formula, symmetry, case, method, remark, result
monoclinic hafnia, -, "Zr_Hf–Si_Hf pair, charge +1, spin 1/2, about C1 symmetry, nucleus: Hf with 7 O at 2.02 to 2.27 Å, 2.15 Å from the atom with the most spin", HSE06, -, Voronoi atomic spin population ρ -0.003 electrons; N_d↑ − N_d↓ in the atom's PAW sphere -0.004 electrons
splitting of surface-bound WO2Cl2 into adsorbed WOCl2 and one oxygen adatom on the silicon-terminated (112) face of tetragonal WSi2 precovered with 8.0 chlorine atoms per square nanometer, -, 1.24 nm² cell, RPBE//rev-vdW-DF2, "the surface itself rearranges; the layer rearranges into a higher form than its reference, and a lower one may exist; an adsorbed state may be short-lived; the layer has a lower arrangement that the search missed; may include a further rebuilding of the surface; the reactant is unbound in this method, so this means little", activation energy from the adsorbed reactant 0.68 eV
wurtzite aluminum nitride, -, "point defect Co_Al, charge +1, spin 5/2, about C3v symmetry, nucleus: Co with 4 N at 1.90 Å, part of the defect and with the most spin", HSE06, "transition-metal guests' couplings missed their lab check; the orbital term is left out, and may be large", smallest-magnitude principal value of the ⁵⁹Co hyperfine tensor -138 MHz; ⁵⁹Co principal A value (middle by magnitude) -141 MHz; ⁵⁹Co A-tensor principal component (largest in magnitude) -141 MHz; cobalt-59 Fermi contact coupling due to core polarisation -155 MHz
clean Si(100)-p(2×2) (buckled dimers) + 13.5 F/nm², -, "one impact of a neutral 25 eV Kr atom, incident along the normal, aimed at a point 0.1 Å from the highest Si atom, on a line that passes 1.30 Å from F 0.8 Å above the top and 1.50 Å from F 0.6 Å above the top, slab at 0 K, at the moment of the greatest force on the projectile", PBEsol on r²SCAN geometries, "not checked against measurements; one trajectory, not a mean", potential energy referenced to the undisturbed surface and a distant projectile 9.62 eV
hexagonal La2O3, P-3m1, "Sn on La's site, net spin 0 μB at charge -1 and 1 μB at charge -2, in a metastable form at charge -1", r²SCAN + one-dimensional multiphonon theory with HSE06 coupling, "one charge is never the lowest (negative U); one charge would lose its carrier to a band; from an extrapolated curve; such values missed their lab check badly, and real capture can be far faster", "direct multiphonon electron capture cross-section at 300 K, charge state -1 2.4e-22 cm²"
hydroxylated (0001) surface of wurtzite ZnO with 5.6 bridging OH groups per nm², -, "surface Zn atom (bonded to 4 O; 1.3 Å below the adsorbate-free surface's top heavy atom; Zn-O 1.97 to 2.08 Å; one of 2 alike) beside reacted SiH4 (split into SiH3 (on O) and H (on Zn)), coverage 0.92 per nm²", HSE06 ΔSCF on r²SCAN+rVV10 geometries, "its lab check passed, but had no case like this; the slab has an unscreened polarization field; the slab's own field lowers the top's lines by roughly 0.2 eV against the substrate's; other products may be lower", ΔE_B(Zn 2p3/2) relative to the substrate line 0.65 eV
gas-phase ligand exchange NiCp(NO) + AlH3 → NiH(NO) + AlH2Cp, -, -, r²SCAN-D4//ωB97X-D3(BJ), not checked against measurements; spin-contaminated, H(TS) − ΣH(isolated starting reactants) at 298 K for step 1 of 2 on the singlet path -16.4 kJ/mol
H2O2 + Si(OH)3(OBF2) → BF2(OOH) + Si(OH)4 (in water), -, "undissociated molecules at 1 mol/L in pure water, no explicit solvent", ωB97M-V/C-PCM//B3LYP-D4, checked against only a few measurements, G(products) − G(reactants) at 25 °C 13.9 kJ/mol
bond-breaking step that turns adsorbed CH2CN into adsorbed CHCN plus hydrogen adatom on Hf/N-terminated HfN(100), -, -, rev-vdW-DF2, this method missed its lab check, activation energy from the adsorbed reactant 1.27 eV
gaseous MoCl3(NCMe)2, -, name: bis(acetonitrile)trichloromolybdenum, ωB97M-V//ωB97X-D3(BJ), not checked against measurements; a ground state's spin is unsure; the ion may have a lower form, adiabatic EA (anion relaxes to weakly associated fragments) 1.79 eV
Ni (nickel), Fm-3m, "freestanding nanowire (growth direction [100], diameter 0.48 nm), 6 atoms per repeat", RPBE on rescaled PBEsol geometries, -, density of states at the Fermi level 1.22 states/(eV atom)
perovskite-type BaTiO3 co-doped on the Ba sublattice with 1 La and 1 Li per 8 formula units, -, "lowest arrangement found, stress-free, space group P4mm, pseudocubic axes a ≤ b ≤ c", LDA, the same calculation in PBEsol on the r2SCAN+rVV10 structure missed its lab check, high-frequency dielectric constant along a 6.45; ε_∞ (E ∥ b) 6.45; cc component of the high-frequency dielectric tensor ε_∞ 5.90